Calculated properties

[r2SCAN] Cu10In7 (C2/m): second-highest principal plasma energy divided by the highest = 0.91, solar-weighted absorptance of a planar surface = 28 %, visible light transmittance of a film 200 nm thick = 0.00 %, plasmonic figure of merit −ε′/ε″ at 555 nm = 0.51, reflectivity R(λ = 555 nm) = 66 %, reflectivity difference ΔR between polarisations at λ = 555 nm = 4 points
[r2SCAN] Pb₃NiLa₅ (P6₃/mcm, hexagonal): E_form = -0.68 eV atom⁻¹
[r2SCAN] ZrUC₂ (R-3m, rhombohedral), (10-14) face: specific surface energy = 1.48 J m⁻²
[DD-r2SCANH with spin-orbit coupling] Au₂O₇Se₂ (Pba2, orthorhombic): calculated band gap = 3.53 eV
[r2SCAN] La3AlO6 (R-3), (21-31) surface: ionization potential (IP) = 4.68 eV
[r2SCAN+U] Ca2UF8 (I4/mmm) (remark: the magnetic order is undecided): net spin moment = 0.18 μB/atom
[Meep, on r2SCAN] BC8 Si: contrast for dense lines and spaces on the mask = 91.3 %, mask's best-focus shift between two pitches = 14.6 nm
[BSE on r2SCAN] SrBi2O6 (P-31m): linear dichroism in O K-edge XAS = 1.71 Mb, BSE core-exciton binding energy of the first O K-edge peak = 0.6 eV
[r2SCAN] InAgS₂ (Pna2₁, orthorhombic), (010) face: ionization potential (IP) = 6.03 eV
[r2SCAN] Ga₂BaSiS₆ (P1, triclinic): shear modulus = 20 GPa, elastic modulus (E) = 51 GPa
[r2SCAN+U] MoYO₃ (Pnma, orthorhombic): net spin moment = 0.00 μB/atom
[r2SCAN] L10 TiGa (P4/mmm), (101) surface: electron work function = 4.36 eV
[HSE06] Ba2ZnGe2O7 (P-421m): cell volume per atom = 16.3 Å^3/atom
[r2SCAN+U] V₃InO₉ (C2/c, monoclinic): E_form = -2.25 eV atom⁻¹
[r2SCAN] ZrPbO₄ (I4₁/a, tetragonal): clamped-ion dielectric permittivity ε(∞) = 6.04, frequency of the lowest-lying optic mode at the zone centre = 14 1/cm, highest phonon frequency at Γ with the non-analytical term correction = 658 1/cm
[HSE06 with spin-orbit coupling where it matters, averaged at 300 K, over all directions] GaMg₂AgS₄ (I-42m, tetragonal), carriers: holes: avg. m_h* at the HSE06 level = 2.77 m_e